DFT results

Formula & Case & Theory & Remark & Result \\
\hline
Ti diffusion along the coincidence interface of Ru(0001) with Ti-terminated TiN(111) & matched at 16:13 surface cells, rotated by 13.9°, TiN strained by 0.3% and 0.3% & RPBE & the same calculation in r2SCAN missed its lab check; an idealized interface & energy of the substitutional Ti above the most stable state of Ti there 0.00 eV; energy of the pair of substitutional Ti and a vacancy on Ru sites above the most stable state of Ti there 1.54 eV \\
Ti diffusion along the Σ5 (001) twist grain boundary in bcc Mo & - & RPBE & the same calculation in r2SCAN missed its lab check & energy of the substitutional Ti above the most stable state of Ti there 0.00 eV; energy of the pair of substitutional Ti and a vacancy on Mo sites above the most stable state of Ti there 1.25 eV; energy of the Ti interstitial or interstitialcy above the most stable state of Ti there 1.84 eV \\
bulk diffusion of Ti in Ru & - & DFT-PBEsol & the same calculation in r2SCAN missed its lab check & energy of the substitutional Ti above the most stable state of Ti there 0.00 eV; energy of the pair of substitutional Ti and a vacancy on Ru sites above the most stable state of Ti there 2.97 eV \\
Ti diffusion along the Σ5 (310)[001] symmetric tilt grain boundary in fcc Al & - & DFT-r2SCAN & this method missed its lab check & energy of the substitutional Ti above the most stable state of Ti there 0.00 eV; energy of the pair of substitutional Ti and a vacancy on Al sites above the most stable state of Ti there 0.59 eV; energy of the Ti interstitial or interstitialcy above the most stable state of Ti there 0.44 eV \\